Formula  Space group  System  Method  Site-to-site spread in ¹¹⁹Sn isomer shift (δ_max − δ_min) [mm/s]  Quadrupolar splitting (QS) of tin-119 [mm/s]
SnTaS₂  P6₃/mmc, hexagonal  element: Sn  r2SCAN+rVV10  0.00  1.28